Formula  Space group  System  Theory  Result
C3Ga2Ta4  P63/mmc, No. 194  He_i  r²SCAN  E_bind (single He interstitial) -1.87 eV; effective volume of one added helium atom 3.8 Å3; He-induced change in net cell magnetic moment (one atom added) 0.00 Bohr magnetons
CaHNaO2  Cmcm, No. 63  -  r²SCAN+rVV10  ρ 2.76 g/cc; energy relative to the most stable decomposition products 33 meV/atom; atomisation energy per atom 4.44 eV per atom
NaSiSe2  P2/m  -  r²SCAN+rVV10  formation enthalpy -0.75 eV per atom
Br5Cs2In  Pnma, No. 62  -  HSE  calculated band gap Eg 3.08 eV